{"compound": "HgIn7", "space_group": "Fm-3m, cubic", "method": "SevenNet-l3i5 (machine-learned potential)", "lowest optical phonon at the zone centre (negative if imaginary) [cm⁻¹]": -36.39}
{"compound": "Ta3W2Mo", "space_group": "Cmmm", "system": "-1% biaxial strain in the (100) plane", "method": "EAM (force field)", "energy relative to the unstrained cell [meV/atom]": 4.313, "mean in-plane stress, positive in tension [GPa]": -4.193}
{"compound": "CSe2", "space_group": "Pnma, orthorhombic", "method": "r²SCAN+D3(BJ)", "mean electron mass [electron masses]": 1.27}
{"compound": "KAlSiO4", "space_group": "I-4, tetragonal", "system": "(001) biaxial strain, ε_∥ = -1.5%, ε_⊥ = 0", "method": "mBEEF", "mean electron mass [electron masses]": 0.53}
{"compound": "Cs2SeI6", "space_group": "Fm-3m", "method": "PET-MAD-S 1.6 (machine-learned potential)", "lowest optical phonon at the zone centre (negative if imaginary) [cm⁻¹]": 12.01}
{"compound": "LuSiO", "space_group": "R-3m, rhombohedral", "system": "[11-20]–[1-100] shear strain: +2.25%", "method": "PBEsol", "mean electron mass [electron masses]": 0.27}
{"compound": "Sb4GaAs5", "space_group": "I-4, tetragonal", "system": "at the lattice parameters of In4GaAs5", "method": "HSE06", "theoretical band gap [eV]": 0.00}
{"compound": "AuPt2CoGe2", "space_group": "P-6m2, hexagonal", "method": "r2SCAN", "remark": "without LO-TO splitting", "top optical phonon [cm⁻¹]": 219}